DFT results

With r2SCAN+rVV10, we obtain for TaCl5 precursor or reactant on an unpassivated β-Si3N4(0001) surface (non-dissociative adsorption, θ = 0.67 nm⁻²) (remark: partly dissociated, with a bond stretched by over 18%; the surface is metastable, as it has a lower form) a d_min(Cl_ads-Si_surf) of 2.08 angstrom, a d_min(Ta_ads-N_surf) of 1.96 angstrom and a largest Ta-Cl bond length change upon adsorption of 0.586 angstrom.